DFT results

compound, space group, system, functional, remark, "Q_vac (equilibrium, from the most stable site) [eV]"
cubic tungsten, "Pm-3n, cubic", dissolved Pd, PBEsol on r²SCAN geometries, the same calculation in r2SCAN missed its lab check on differences between solutes, 6.68
Os, P63/mmc, dissolved Mg, PBEsol on r²SCAN geometries, the same calculation in r2SCAN missed its lab check on differences between solutes, 6.33